Relaxed structures from a DFT study of In on Ga's site at the P core of the 90° Shockley partial in GaP (F-43m)

They can include metastable forms and reference structures, such as a clean host or a free molecule. Learned potentials proposed many of the starting structures, and made any amorphous part.

The defect in the dipole's cell (Ga287InP288), relaxed in r2SCAN:
576
Lattice="18.8726 -18.9398 0.0166 21.1277 18.9398 -0.0294 0 0 15.4207" pbc="T T T"
Ga 21.847 -15.378 0.013
P 15.071 -13.009 0.013
P 21.748 -13.015 0.008
Ga 17.306 -12.219 0.013
P 17.276 -9.853 0.009
P 10.556 -9.839 0.017
Ga 19.508 -9.07 0.007
P 19.545 -6.705 0.006
P 26.153 -6.726 0
Ga 28.368 -5.976 0.018
Ga 8.265 -5.869 0.016
Ga 21.773 -5.916 0.002
P 21.896 -3.55 0
P 28.42 -3.61 0.011
P 8.177 -3.511 0.013
Ga 3.66 -2.754 0.012
Ga 17.499 -2.753 0
P 17.837 -0.405 0
Ga 1.066 0.401 0.007
Ga 7.594 0.392 0.048
P 34.074 2.72 0.006
P 20.338 2.76 -0.004
P 13.815 2.886 -0.008
Ga 16.006 3.606 0
Ga 22.577 3.562 -0.007
Ga 36.304 3.566 -0.009
P 16.075 5.948 0.006
P 22.685 5.922 -0.002
P 29.431 5.871 0.032
Ga 18.28 6.72 -0.001
Ga 24.924 6.706 0.003
Ga 31.671 6.713 -0.007
P 11.668 9.045 -0.012
P 18.298 9.072 0.003
P 24.957 9.072 -0.001
Ga 13.876 9.806 0.024
Ga 20.507 9.863 -0.007
Ga 27.192 9.87 0.011
P 20.468 12.222 -0.013
P 27.166 12.238 -0.005
Ga 16.05 12.931 -0.013
Ga 22.682 13.019 -0.013
P 22.571 15.379 -0.025
Ga 18.122 16.147 -0.02
P 3.308 -0.4 0.063
Ga 29.414 3.48 0.087
P 13.85 12.154 0.065
Ga 30.633 -2.914 0.209
Ga 13.391 0.588 0.232
P 31.2 -0.619 0.7
Ga 11.166 0.584 1.292
P 33.262 -0.649 1.527
P 11.774 -3.423 1.788
P 10.555 2.829 1.824
P 16.318 -16.171 1.94
Ga 18.539 -15.37 1.941
P 18.428 -13.01 1.937
P 25.04 -12.984 1.913
Ga 13.916 -12.238 1.939
Ga 20.647 -12.224 1.934
P 13.911 -9.854 1.933
P 20.613 -9.863 1.932
P 27.216 -9.865 1.915
Ga 16.158 -9.061 1.938
Ga 22.827 -9.071 1.93
Ga 29.437 -9.148 1.927
P 29.426 -6.814 1.933
P 16.198 -6.689 1.941
P 22.856 -6.713 1.929
P 9.451 -6.622 1.939
Ga 18.445 -5.91 1.935
Ga 25.072 -5.942 1.926
Ga 11.712 -5.807 1.874
P 25.164 -3.578 1.921
P 4.826 -3.527 1.949
P 18.573 -3.546 1.938
Ga 33.736 -2.948 1.909
Ga 27.376 -2.826 1.936
Ga 14.126 -2.694 1.903
Ga 20.82 -2.748 1.925
P 27.699 -0.464 1.868
P 21.147 -0.394 1.906
Ga 23.409 0.406 1.857
Ga 37.789 0.41 1.884
P 4.071 2.763 1.922
P 17.045 2.76 1.927
P 23.7 2.759 1.91
Ga 25.978 3.525 1.918
Ga 32.826 3.481 1.919
Ga 6.242 3.609 1.89
Ga 19.258 3.556 1.927
Ga 12.717 3.668 1.898
P 19.363 5.917 1.927
P 26.056 5.899 1.924
P 32.785 5.875 1.909
P 12.765 5.996 1.924
Ga 8.368 6.736 1.873
Ga 14.98 6.714 1.933
Ga 21.581 6.715 1.926
P 14.985 9.057 1.948
P 21.615 9.078 1.924
P 28.336 9.071 1.939
Ga 17.188 9.843 1.932
Ga 23.84 9.874 1.925
P 17.149 12.198 1.931
P 23.813 12.24 1.919
Ga 19.351 12.992 1.915
Ga 26.041 13.048 1.924
P 19.242 15.347 1.898
Ga 21.432 16.165 1.901
P 21.131 18.528 1.893
Ga 9.439 -9.015 1.952
Ga 31.621 -6.066 2.036
Ga 7.059 -2.681 1.98
P 14.64 -0.38 1.977
Ga 4.451 0.407 1.979
Ga 16.837 0.397 1.952
Ga 28.311 6.68 1.965
P 6.737 -0.326 2.099
P 30.492 2.659 2.064
P 31.571 -3.727 2.163
Ga 29.853 0.367 2.368
P 11.319 -0.347 3.521
Ga 26.596 0.386 3.746
In 34.302 0.399 3.669
Ga 26.116 -9.117 3.847
P 12.815 -6.624 3.834
P 28.328 -3.771 3.849
Ga 24.117 -2.767 3.845
Ga 10.758 -2.638 3.769
P 36.723 -0.453 3.774
P 24.392 -0.409 3.82
Ga 1.076 0.402 3.842
P 13.745 2.765 3.813
P 20.351 2.761 3.85
P 7.282 2.888 3.838
P 34.033 2.887 3.847
Ga 15.953 3.543 3.848
Ga 22.591 3.558 3.842
Ga 36.313 3.588 3.831
Ga 9.48 3.654 3.769
P 22.698 5.924 3.848
P 9.468 5.994 3.795
Ga 11.673 6.741 3.849
Ga 24.937 6.716 3.85
P 24.978 9.091 3.849
P 20.458 12.213 3.847
P 27.22 12.294 3.847
Ga 22.671 13.01 3.844
P 22.554 15.37 3.834
Ga 18.152 16.14 3.827
P 19.647 -16.176 3.866
Ga 21.855 -15.379 3.869
P 15.08 -12.994 3.865
P 21.745 -13.021 3.862
Ga 17.314 -12.212 3.863
Ga 23.949 -12.231 3.855
P 10.558 -9.852 3.875
P 17.284 -9.851 3.861
P 23.908 -9.878 3.856
Ga 19.514 -9.069 3.859
Ga 12.794 -9.016 3.855
P 26.116 -6.775 3.853
P 19.551 -6.708 3.858
Ga 28.335 -6.094 3.86
Ga 15.083 -5.867 3.866
Ga 21.774 -5.915 3.855
Ga 8.338 -5.764 3.873
P 21.894 -3.554 3.85
P 34.84 -3.602 3.87
P 15.182 -3.499 3.874
P 8.359 -3.353 3.875
Ga 3.636 -2.763 3.866
Ga 17.473 -2.737 3.864
P 3.303 -0.405 3.863
P 17.832 -0.389 3.913
Ga 13.53 0.387 3.886
Ga 20.085 0.404 3.864
P 27.075 2.716 3.871
P 16.047 5.904 3.858
P 29.427 5.862 3.919
Ga 18.258 6.693 3.853
Ga 31.676 6.693 3.858
P 11.665 9.077 3.855
P 18.286 9.051 3.854
Ga 13.886 9.802 3.883
Ga 20.496 9.852 3.852
Ga 27.218 9.906 3.859
P 13.869 12.14 3.922
Ga 16.047 12.972 3.862
Ga 29.401 3.471 3.985
Ga 30.444 -2.925 4.101
Ga 7.73 0.581 4.099
P 29.877 -0.613 4.647
Ga 9.949 0.577 5.163
P 27.8 -0.607 5.51
Ga 37.765 0.401 5.72
P 10.523 2.823 5.68
Ga 12.725 3.574 5.748
Ga 8.372 6.728 5.738
P 21.143 18.539 5.749
P 16.3 -16.176 5.788
Ga 18.528 -15.379 5.793
P 18.421 -13.016 5.793
P 25.039 -12.982 5.796
Ga 13.948 -12.201 5.794
Ga 20.642 -12.231 5.792
P 20.607 -9.869 5.789
P 27.219 -9.866 5.775
P 13.927 -9.829 5.781
Ga 16.171 -9.052 5.787
Ga 22.821 -9.079 5.782
Ga 29.433 -9.126 5.801
Ga 9.439 -9.019 5.802
P 29.426 -6.789 5.809
P 16.209 -6.689 5.781
P 22.846 -6.723 5.784
P 9.45 -6.626 5.799
Ga 25.061 -5.965 5.782
Ga 18.454 -5.911 5.784
Ga 11.708 -5.81 5.781
P 4.802 -3.553 5.786
P 18.583 -3.551 5.78
P 25.133 -3.611 5.781
P 11.762 -3.421 5.778
Ga 27.342 -2.916 5.76
Ga 33.727 -2.855 5.804
Ga 20.828 -2.752 5.78
Ga 7.021 -2.695 5.784
Ga 14.085 -2.674 5.823
P 33.377 -0.505 5.786
P 21.156 -0.4 5.786
Ga 4.295 0.398 5.823
Ga 16.684 0.404 5.833
Ga 23.384 0.417 5.766
P 4.065 2.766 5.784
P 17.025 2.757 5.781
P 23.683 2.769 5.778
Ga 19.251 3.546 5.774
Ga 6.245 3.61 5.787
Ga 25.946 3.554 5.774
Ga 32.904 3.584 5.828
P 12.753 5.93 5.762
P 19.358 5.91 5.779
P 26.045 5.919 5.785
P 32.834 5.943 5.795
Ga 14.963 6.691 5.787
Ga 21.58 6.705 5.775
Ga 28.297 6.705 5.821
P 14.979 9.04 5.807
P 21.613 9.069 5.777
P 28.33 9.086 5.794
Ga 17.185 9.829 5.781
Ga 23.838 9.861 5.776
P 17.154 12.183 5.778
P 23.804 12.225 5.77
Ga 19.35 12.997 5.777
Ga 26.031 13.029 5.769
P 19.241 15.356 5.768
Ga 21.434 16.173 5.764
Ga 31.631 -6.056 5.863
P 31.596 -3.716 5.949
P 6.482 -0.381 5.857
P 14.389 -0.323 5.942
P 30.683 2.706 5.933
Ga 31.258 0.406 6.262
P 9.796 -0.371 7.371
Ga 10.404 -2.662 7.617
P 24.545 -0.407 7.63
Ga 26.847 0.39 7.581
Ga 34.53 0.374 7.6
Ga 9.495 3.625 7.624
P 19.641 -16.175 7.723
Ga 21.847 -15.377 7.724
P 15.072 -13.008 7.723
P 21.749 -13.014 7.719
Ga 17.306 -12.218 7.723
Ga 23.946 -12.191 7.711
P 17.277 -9.852 7.719
P 10.556 -9.839 7.737
P 23.921 -9.841 7.711
Ga 19.509 -9.069 7.717
Ga 26.137 -9.076 7.702
Ga 12.802 -9.04 7.713
P 12.843 -6.664 7.689
P 19.546 -6.705 7.716
P 26.158 -6.72 7.711
Ga 28.374 -5.967 7.73
Ga 8.265 -5.869 7.728
Ga 15.103 -5.895 7.712
Ga 21.774 -5.915 7.713
P 34.836 -3.658 7.711
P 28.436 -3.598 7.725
P 8.177 -3.511 7.724
P 15.23 -3.536 7.706
P 21.897 -3.549 7.71
Ga 3.659 -2.754 7.727
Ga 17.498 -2.753 7.71
Ga 24.126 -2.756 7.702
P 17.837 -0.405 7.71
P 36.738 -0.421 7.664
Ga 1.066 0.401 7.736
Ga 20.066 0.405 7.694
P 27.11 2.737 7.676
P 34.076 2.721 7.718
P 7.334 2.776 7.694
P 20.338 2.76 7.706
P 13.815 2.886 7.702
Ga 16.006 3.606 7.709
Ga 22.577 3.563 7.703
Ga 36.306 3.568 7.702
P 16.075 5.948 7.715
P 22.685 5.923 7.708
P 29.43 5.873 7.746
P 9.463 5.966 7.66
Ga 11.674 6.707 7.688
Ga 18.28 6.72 7.707
Ga 24.924 6.706 7.713
Ga 31.671 6.713 7.721
P 11.668 9.046 7.699
P 18.297 9.073 7.711
P 24.957 9.072 7.71
Ga 13.877 9.806 7.736
Ga 20.507 9.863 7.706
Ga 27.192 9.87 7.721
P 20.468 12.222 7.705
P 27.166 12.238 7.705
Ga 16.05 12.935 7.707
Ga 22.682 13.019 7.7
P 22.571 15.379 7.693
Ga 18.124 16.148 7.691
P 3.307 -0.4 7.784
Ga 7.594 0.392 7.76
Ga 29.412 3.482 7.802
P 13.851 12.153 7.777
Ga 30.655 -2.899 7.936
Ga 13.391 0.587 7.942
P 31.246 -0.604 8.485
Ga 11.166 0.584 9.003
P 33.316 -0.6 9.371
P 11.775 -3.422 9.499
P 10.555 2.829 9.534
P 16.321 -16.17 9.648
P 18.427 -13.011 9.648
P 25.041 -12.983 9.624
Ga 20.646 -12.224 9.645
P 13.909 -9.86 9.645
P 20.613 -9.864 9.642
P 27.218 -9.864 9.625
Ga 16.156 -9.065 9.649
Ga 22.827 -9.071 9.641
Ga 29.439 -9.146 9.638
P 29.43 -6.81 9.644
P 22.856 -6.713 9.639
Ga 18.444 -5.912 9.645
Ga 25.072 -5.94 9.636
Ga 11.712 -5.807 9.585
P 25.164 -3.577 9.631
P 18.572 -3.547 9.648
Ga 33.748 -2.925 9.646
Ga 27.376 -2.824 9.645
Ga 14.126 -2.694 9.614
Ga 20.819 -2.748 9.634
P 27.698 -0.462 9.575
P 21.146 -0.395 9.616
Ga 23.408 0.406 9.566
Ga 37.753 0.41 9.608
P 4.072 2.764 9.633
P 17.045 2.76 9.637
P 23.698 2.759 9.62
Ga 32.835 3.443 9.645
Ga 25.976 3.525 9.629
Ga 6.243 3.61 9.6
Ga 19.258 3.555 9.636
Ga 12.718 3.668 9.608
P 32.79 5.848 9.632
P 19.362 5.916 9.636
P 26.055 5.899 9.635
P 12.765 5.995 9.634
Ga 8.369 6.737 9.584
Ga 14.98 6.712 9.643
Ga 21.581 6.714 9.636
P 21.616 9.077 9.636
P 28.335 9.073 9.65
Ga 17.189 9.838 9.642
Ga 23.841 9.874 9.636
P 17.151 12.191 9.643
P 23.813 12.239 9.631
Ga 19.347 13 9.631
Ga 26.042 13.048 9.635
P 19.233 15.36 9.619
Ga 21.427 16.168 9.616
P 21.106 18.53 9.618
Ga 18.541 -15.369 9.652
Ga 13.913 -12.246 9.652
Ga 9.438 -9.013 9.666
P 16.196 -6.693 9.651
P 9.45 -6.62 9.651
Ga 31.627 -6.065 9.748
P 4.827 -3.527 9.661
Ga 7.06 -2.68 9.691
P 14.64 -0.38 9.687
Ga 4.454 0.408 9.694
Ga 16.837 0.396 9.662
Ga 28.308 6.682 9.676
P 14.986 9.055 9.659
P 6.738 -0.326 9.812
P 30.486 2.658 9.779
P 31.586 -3.727 9.881
Ga 29.845 0.368 10.097
P 11.32 -0.347 11.231
Ga 34.293 0.392 11.421
P 12.815 -6.627 11.545
Ga 10.759 -2.638 11.479
P 24.389 -0.41 11.53
P 36.59 -0.414 11.474
Ga 26.594 0.385 11.456
P 34.048 2.742 11.55
P 13.746 2.764 11.524
P 7.283 2.888 11.548
Ga 36.299 3.555 11.539
Ga 9.481 3.654 11.479
P 9.468 5.994 11.505
P 22.553 15.37 11.545
Ga 18.121 16.169 11.537
P 19.648 -16.175 11.577
Ga 21.855 -15.378 11.579
P 15.067 -13.021 11.575
P 21.744 -13.021 11.573
Ga 17.303 -12.227 11.573
Ga 23.949 -12.231 11.566
P 10.558 -9.857 11.585
P 17.277 -9.863 11.571
P 23.907 -9.878 11.566
Ga 19.508 -9.076 11.569
Ga 26.116 -9.117 11.557
Ga 12.793 -9.019 11.565
P 26.115 -6.776 11.564
P 19.547 -6.713 11.568
Ga 28.335 -6.095 11.57
Ga 15.082 -5.869 11.576
Ga 21.771 -5.918 11.564
Ga 8.337 -5.761 11.583
P 28.325 -3.773 11.558
P 21.891 -3.557 11.56
P 34.838 -3.626 11.587
P 15.181 -3.5 11.584
P 8.36 -3.351 11.586
Ga 3.635 -2.763 11.576
Ga 24.114 -2.768 11.554
Ga 17.473 -2.738 11.574
P 3.299 -0.404 11.574
P 17.832 -0.39 11.623
Ga 1.071 0.403 11.553
Ga 13.531 0.387 11.597
Ga 20.085 0.403 11.575
P 27.073 2.716 11.582
P 20.35 2.76 11.56
Ga 15.953 3.542 11.559
Ga 22.59 3.557 11.553
P 16.047 5.903 11.569
P 22.697 5.923 11.558
P 29.425 5.865 11.629
Ga 11.672 6.74 11.559
Ga 18.259 6.689 11.563
Ga 24.936 6.716 11.56
Ga 31.677 6.687 11.567
P 18.288 9.047 11.564
P 11.665 9.075 11.565
P 24.978 9.09 11.559
Ga 13.886 9.796 11.594
Ga 20.496 9.852 11.562
Ga 27.217 9.907 11.569
P 13.869 12.132 11.633
P 20.458 12.214 11.557
P 27.221 12.295 11.558
Ga 16.048 12.955 11.574
Ga 22.671 13.011 11.555
Ga 29.397 3.477 11.694
Ga 30.441 -2.929 11.806
Ga 7.734 0.582 11.809
P 29.864 -0.62 12.346
Ga 9.95 0.577 12.872
P 27.794 -0.61 13.222
P 33.406 -0.467 13.378
Ga 37.724 0.399 13.417
P 10.524 2.823 13.39
Ga 8.373 6.729 13.448
P 21.115 18.54 13.446
P 16.299 -16.178 13.499
Ga 18.527 -15.381 13.503
P 18.418 -13.019 13.504
P 25.04 -12.982 13.506
Ga 13.946 -12.209 13.502
Ga 20.639 -12.233 13.501
P 20.604 -9.871 13.499
P 27.219 -9.866 13.485
P 13.926 -9.836 13.49
Ga 16.169 -9.057 13.497
Ga 22.819 -9.081 13.492
Ga 29.434 -9.126 13.511
Ga 9.438 -9.017 13.508
P 29.428 -6.788 13.518
P 16.208 -6.692 13.491
P 22.843 -6.725 13.493
P 9.449 -6.625 13.508
Ga 25.058 -5.968 13.491
Ga 18.452 -5.913 13.494
Ga 11.708 -5.81 13.49
P 4.804 -3.553 13.495
P 18.582 -3.553 13.49
P 25.127 -3.613 13.489
P 11.762 -3.421 13.489
Ga 27.334 -2.92 13.467
Ga 20.827 -2.753 13.49
Ga 33.727 -2.835 13.496
Ga 7.022 -2.694 13.493
Ga 14.085 -2.674 13.533
P 21.156 -0.401 13.496
Ga 4.299 0.399 13.528
Ga 16.684 0.404 13.543
Ga 23.384 0.416 13.476
P 4.066 2.767 13.494
P 17.025 2.757 13.492
P 23.682 2.768 13.489
Ga 19.251 3.545 13.485
Ga 6.245 3.61 13.498
Ga 12.725 3.574 13.458
Ga 25.945 3.553 13.484
Ga 32.918 3.55 13.516
P 12.753 5.929 13.473
P 19.358 5.909 13.49
P 26.044 5.918 13.495
P 32.84 5.918 13.492
Ga 14.963 6.689 13.498
Ga 21.58 6.704 13.485
Ga 28.295 6.705 13.53
P 14.98 9.038 13.518
P 21.613 9.067 13.486
P 28.33 9.087 13.504
Ga 17.187 9.821 13.491
Ga 23.838 9.861 13.486
P 17.157 12.173 13.488
P 23.805 12.225 13.48
Ga 19.347 13.004 13.482
Ga 26.031 13.029 13.479
P 19.232 15.369 13.468
Ga 21.428 16.176 13.47
Ga 31.634 -6.053 13.571
P 6.485 -0.381 13.564
P 30.682 2.708 13.633
P 31.6 -3.711 13.653
P 14.39 -0.323 13.653
Ga 31.267 0.409 13.915
P 9.797 -0.371 15.081
Ga 34.521 0.375 15.248
Ga 10.404 -2.662 15.327
P 24.545 -0.408 15.342
Ga 26.847 0.388 15.293
Ga 9.495 3.625 15.334
P 19.64 -16.176 15.432
Ga 23.945 -12.193 15.421
P 23.919 -9.843 15.421
Ga 26.135 -9.08 15.412
Ga 12.802 -9.04 15.42
P 12.843 -6.664 15.398
Ga 15.103 -5.895 15.421
P 34.835 -3.662 15.401
P 15.23 -3.536 15.416
Ga 24.125 -2.757 15.413
P 36.729 -0.423 15.378
Ga 20.066 0.404 15.405
P 27.111 2.735 15.386
P 7.334 2.776 15.404
P 9.463 5.966 15.37
Ga 11.674 6.707 15.398
